[transition-state theory on optB88-vdW//r2SCAN+rVV10] bare W(110) slab, reaction HfCp(NMe2)3 → C11H22HfN3* + H* (by C-H scission; HfCp(NMe2)3 = (cyclopentadienyl)tris(dimethylamido)hafnium) at a full inhibitor layer of N,N-dimethylaniline (bound by PhNMe2 → C8H10N* + ½ H2; 2.0 per nm²), in-plane cell area 1.48 nm², pressure of the gas 10 Pa (remark: not checked against measurements; with estimated vibrations): Arrhenius activation energy of the reaction from the adsorbed state (250 °C) = 1.55 eV, log10 of the rate constant of the reaction from the adsorbed state in s⁻¹ (250 °C) = -6.7, log10 of the reaction probability per collision (250 °C) = -16.3